DFT results

## In-Ga-O in the amorphous phase (In:Ga at. ratio 3:1), In atom (bonded to 6 O; 2.74 Å from the defect) at interstitial H (charge +1; as a hydroxyl; nearest metals Ga at 2.5 Å, In at 2.7 Å, Ga at 2.9 Å, Ga at 3.2 Å and In at 3.2 Å)
HSE06 on r2SCAN geometries results
remark: such values missed their lab check, which had only other elements; a learned potential made the glass
C_Q (e²qQ/h) of ¹¹⁵In: -182 MHz

## the reaction CH3CH(CH3)O* → CH3CHCH3* + O* on Al-terminated Al3Ti(110)
rev-vdW-DF2 results
remark: not checked against measurements
reaction energy E_rxn, non-interacting separate adsorbates: -0.67 eV

## NH3 adsorption on clean P4_2/mnm SnO2(110), not dissociated, surface concentration 0.78E14 cm-2
RPA@PBEsol//r2SCAN+rVV10 results
remark: depends on the slab's thickness
adsorption energy, defined as E(adsorbate/surface) − E(surface) − E(free adsorbate): -1.83 eV

## reaction AlF3(CO)(g) + e⁻ → AlF2(CO)⁺(g) + F(g) + 2e⁻
ωB97M-V//ωB97X-D3(BJ) results
remark: not checked against measurements
thermochemical threshold at 0 K: 14.22 eV

## Si, N_{i}-C_{i} associate, Cs-symmetric defect, net charge 0
HSE06 at r2SCAN's lattice results
⟨d(N–Si)⟩ (defect N, 3 neighbors, 64-site cell, 1 k-point): 1.740 Å
⟨d(C–Si)⟩ (defect C, 3 neighbors, 64-site cell, 1 k-point): 1.812 Å

## GaN (gallium nitride), F_{i}-Al_{Ga} associate, charge +1, Cs symmetry, local vibrational mode: the 7th highest of 7, in a phonon gap
r²SCAN results
remark: its lab check passed, but had no case like this
harmonic frequency ω: 398 cm⁻¹

## nitrided SiO2 on Si(001), Si dangling bond (backed by three Si, a model of the Pb1 centre) with added H near the interface, at a depth of 0.6 Å in the Si from interface 2
HISS results
remark: one site in one model; shallow levels aren't counted; a lower structure may be missing
equilibrium charge state for any Fermi level position in the Si gap: 0.00 e

## C at the Σ11 (332)[1-10] symmetric tilt grain boundary in bcc Mo, one solute atom per 0.93 nm²
r²SCAN results
remark: not checked against measurements
FS segregation energy with the solute in its most stable site on either fracture surface, interstitial site in bulk Mo as zero (negative = bound): -1.46 eV

## intermetallic Sc3MgRu2 [P4/mmm], J ⟂ [010] within the (100) surface plane, single crystal, Fuchs-Sondheimer-type diffuse surfaces with p = 0
r2SCAN + a Boltzmann size-effect model results
remark: not checked against measurements; its bulk resistivity comes from a calculation that missed its lab check
ρ(295 K) of a square wire, w = h = 5 nm: 19.5 μΩ·cm
ρ(295 K) of a square wire, w = h = 10 nm: 15.0 μΩ·cm
ρ(295 K) of a square wire, w = h = 20 nm: 12.7 μΩ·cm

## [Ni(CH2N5)(H2O)5]⁺(aq) = [Ni(CH2N5)(OH)(H2O)4](aq) + H⁺(aq), ligand, in any protonation state: 5-aminotetrazolate
ωB97M-V/SMD//B3LYP-D4 with no outer waters and a literature proton hydration energy results
remark: this method missed its lab check; the method's mean absolute error on like measurements is 4.1 log units
acid dissociation exponent at 25 °C: 10.7
Δ_rG⦵(25 °C): 60.8 kJ mol⁻¹

## a-HfOF2, top Hf atom (originally bonded to 6 F) carrying 1 Br (the surface has 1 F fewer), 1.39 nm² slab cell
r2SCAN+rVV10 results
remark: one site of one small amorphous model
QTAIM charge of the Hf atom: 2.78 e
outward atomic displacement of Hf: 0.04 Å
shortest Hf-surface bond distance, d_min: 2.01 Å
number of surface bonds retained by the Hf atom: 5

## Co(0001) (clean surface), S atom (in CH3S; bonded to C, and to 3 Co of the surface) of reacted MeSH (split into CH3S (on Co) and H (on Co)), adsorbed at a surface density of 1.19 × 10¹⁴ per cm²
r2SCAN+rVV10 results
remark: other products may be lower
d(S–C): 1.83 Å
shortest S–Co_surf bond distance: 2.17 Å
d_max(S–Co) to the surface: 2.22 Å
Δz above the uppermost heavy atom of the adsorbate-free surface: 1.7 Å

## bare Cu(111), one impact of a neutral 75 eV Ar atom, incident along the normal, aimed at a point 0.1 Å from the highest Cu atom, on a line that passes 0.10 Å from Cu at the top and 1.36 Å from Cu 2.1 Å below the top, slab at 0 K, depths below the host's highest atom, negative above it
r2SCAN molecular dynamics results
remark: the pseudopotentials make the closest collision's repulsion too high; one trajectory, not a mean
projectile depth at 0.7 fs: -3.97 Å
projectile depth at 4.1 fs: -3.32 Å
projectile depth at 7.5 fs: -2.67 Å
projectile depth at 10.9 fs: -2.02 Å
projectile depth at 14.5 fs: -1.38 Å
projectile depth at 17 fs: -1.03 Å

## gaseous MoCp2(OMe)2⁻, quartet, rearranged, anion of: bis(cyclopentadienyl)dimethoxomolybdenum
B2GP-PLYP-D3(BJ)//ωB97X-D3(BJ) results
remark: a ground state's spin is unsure
electronic energy of the doublet relative to the quartet: -0.04 eV

## gaseous HfCp2(OH)2⁺, doublet, cation of: bis(cyclopentadienyl)dihydroxohafnium
ωB97X-D3(BJ) results
Hirshfeld charge on Hf: 0.67 e
least positive Hirshfeld charge on one cyclopentadienyl ligand: 0.20 e
most positive Hirshfeld charge on one cyclopentadienyl ligand: 0.48 e
charge on each hydroxyl ligand (Hirshfeld): -0.17 e
Hirshfeld spin density on Hf: 0.01
lowest Hirshfeld spin population on one cyclopentadienyl ligand: 0.17

## a-InGaZnO4 cooled at a rate of 3 × 10¹² K/s, Zn atom (bonded to 5 O at 1.98 to 2.25 Å), defect-free, melt-quenched sample 7
HSE06 on r2SCAN geometries results
remark: such values missed their lab check; a learned potential made the glass
⁶⁷Zn quadrupole coupling constant (C_Q): 14.2 MHz

## dissociation of adsorbed CH3NH to adsorbed CH3 and NH on Si-terminated TiSi(210) (lattice constants b < c < a)
rev-vdW-DF2 results
d(C–N) at the transition state for the bond being cleaved: 1.99 Å
absolute value of the transition-state imaginary frequency, frozen slab: 623 cm⁻¹
net atomic Bader charges summed over the adsorbate in the transition state: -1.09 e
zero-point energy correction to the forward activation energy: -0.15 eV

## a free-standing (101) film of 5 cation layers cut from tetragonal (P42/nmc) Hf0.5Zr0.5O2, indexed on a 3.6 × 3.6 × 5.2 Å cell, Hf and Zr in alternate planes, at +3% biaxial strain, bare
r2SCAN+rVV10 results
remark: not checked against measurements; it may have no barrier to the lower form; only metastable
vertical distance from cation layer 1 to cation layer 2, counted from the surface with positive bound charge: 2.820 Å
vertical distance from cation layer 2 to cation layer 3, counted from the surface with positive bound charge: 2.859 Å
vertical distance from cation layer 3 to cation layer 4, counted from the surface with positive bound charge: 2.864 Å
vertical distance from cation layer 4 to cation layer 5, counted from the surface with positive bound charge: 2.826 Å

## Cl at the Ir(111)/N-terminated wurtzite AlN(000-1) coincidence interface, solute coverage 1 atom per 0.77 nm², 4:3 coincidence cell, 30° rotation, AlN strained 1% and 1%
RPBE results
remark: not checked against measurements; an idealized interface, with no sites tried inside the AlN
solute segregation energy to the lowest-energy site from a substitutional site in bulk Ir (negative if bound): -2.57 eV

## Sr2TiO4 in the Ruddlesden-Popper structure, (001) film clamped to the lattice of SrVO3, space group I4/mmm, the ideal Ruddlesden-Popper cell's axes a ≤ b
PBEsol on r2SCAN+rVV10 geometries results
remark: not checked against measurements
site-averaged aa component of the O Born effective charge tensor: -3.00 e
average Born dynamical charge of O along b: -3.00 e
site-averaged BEC of O along c: -2.59 e

## cyclo[CH2CH2CH2CH2CH]_ads → cyclo[CH2CH2CH2CHCH]_ads + H_ads at the Si/Ti-terminated Ti5Si3(0001) surface
RPBE//rev-vdW-DF2 results
remark: not checked against measurements; its magnetic state may differ from rev-vdW-DF2's; the program warned about an electronic state
reaction energy E_rxn, non-interacting separate adsorbates: -0.56 eV

## gas-phase dissociative ionization e⁻ + ZnH(OSiMe3) → ZnH⁺ + OSiMe3 + 2 e⁻
r2SCAN-D4//ωB97X-D3(BJ) results
remark: not checked against measurements
thermochemical threshold at 0 K: 12.51 eV

## freestanding (001)-oriented Hf0.5Zr0.5O2 thin film 6 cation layers thick, cut from the ferroelectric orthorhombic Pca2_1 phase, polar axis c, Hf and Zr in alternate planes, 1×2 cell, with 2 × (OH⁻ added on the positive face and H⁺ added on the negative face), doped with 1 Ge for Hf per 53 Å² cell, dopants in the outermost cation layer at the polarization's negative face
LDA on r2SCAN+rVV10 geometries results
remark: not checked against measurements; includes a lasting rearrangement of the host; sensitive to the arrangement of H
change in E_vac(positive polar face) − E_vac(negative polar face) due to doping: -1.26 eV

## MIM structure with a monoclinic HfO2(010) dielectric and TiN(001) electrodes, Ti atom (bonded to 1 H at 1.71 Å and 6 N at 2.11 to 2.17 Å; bonded to the added H; 2.1 Å into the electrode from the electrode's outer plane) at interstitial H (3.1 Å into the electrode from the electrode's outer plane) in a stack
r2SCAN ΔSCF results
remark: atoms' shifts narrowly missed their lab check; one small model of the interface; the stack has a lower, rebuilt form
BE(Ti 2p3/2) from the Fermi level after calibration against a single measured line: 454.87 eV
Ti 2p core-level shift (CLS) referenced to the mean binding energy within the electrode in the absence of the defect: -0.23 eV

## the aqueous cleavage of the Ge-H bond of Ge(SiH3)F2-H (a cluster model of SiGe) by HF2⁻, 3 further explicit waters, etchant at 1 mol/L, associative path
PBE0-D3(BJ)/SMD//B3LYP-D4 results
remark: this method missed its lab check; no saddle was found, so a constrained structure stands in for it
G_rel of the 1st TS (forming Ge–F bond, 25 °C, zero at separated reactants): 20.1 kJ mol⁻¹

## beta-Sn twin boundary with twin plane (431)
r²SCAN results
remark: this method missed its lab check; r2SCAN puts another bulk phase lower; a lower structure may exist; sensitive to the k-points
grain boundary energy: 0.206 J m-2
GB excess volume per unit area: 0.20 Å

## neutral N atom interacting with a neutral Ca atom in vacuum, lowest state found, referenced to the free atoms
scalar-relativistic LDA results
remark: not checked against measurements; the basis may hold a barely bound electron too tightly
interaction energy ΔE_int at 0.5 Å: 378.2 eV

## tetragonal P42/nmc ZrO2 with Sc substituting 6.25% of the cation sites and charge-compensating vacancies on 1.56% of the O sites, in-plane lattice fixed to the polar phase's (001) plane at -2% biaxial strain, most stable orientation of this phase, one Zr30Sc2O63 special quasirandom structure
PBEsol results
remark: not checked against measurements
average high-frequency dielectric constant ε_∞: 5.56

## Zr2Al2O7 (amorphous), reaction Zr-O + H2O → Zr-OH + H-O of one molecule with one Zr-O bond, one bond chosen for a low-lying TS, d(Zr–O) = 2.18 Å, ∠Zr–O–Zr = 104° and 133° from this bond, 6 O on the attacked Zr, 3 Zr on the leaving O
r2SCAN+rVV10 results
remark: barely checked against measurements; a learned potential made the glass; other bonds change too; probably about 0.2 eV too low, to judge by coupled cluster on molecules; the search is unsure in glasses with a metal; the attacked bond doesn't fully break; a higher saddle may lie on the way
transition-state energy relative to the gas-phase molecule and pristine glass: -0.08 eV

## gaseous Bi(NH2), name: amidobismuth
ωB97X-D3(BJ) results
ω_1 (harmonic, 6 modes in ascending order): 490 cm⁻¹
ω_2 (harmonic, 6 modes in ascending order): 587 cm⁻¹
ω_3 (harmonic, 6 modes in ascending order): 765 cm⁻¹
ω_4 (harmonic, 6 modes in ascending order): 1559 cm⁻¹
ω_5 (harmonic, 6 modes in ascending order): 3547 cm⁻¹
ω_6 (harmonic, 6 modes in ascending order): 3644 cm⁻¹

## Si dangling bond (backed by two Si and one O) with P in place of the Si near the interface of Al2O3 on Si(001), 0.6 Å inside the Si from interface 1, where its top (001) surface meets Al2O3
r²SCAN results
remark: one site in one model; shallow levels aren't counted; the defect moves or rebonds away from this site
q(E_F = E_VBM), Si: 0.00 e
q(E_F = E_C), Si: -2 e

## Co substituting for Si at the coincidence interface of Si-terminated CoSi2(111) with N-terminated wurtzite AlN(000-1), 1.10 nm² per antisite atom, 9:13 surface unit cells, rotation angle 13.9°, misfit strains of 0.7% and 0.7% taken up by AlN
RPBE results
remark: not checked against measurements; an idealized interface, with no sites tried inside the AlN; the antisite atom relaxes over 1 Å off that site
E_seg at the most stable segregation site, relative to a substitutional site in bulk CoSi2 (negative if bound): -0.88 eV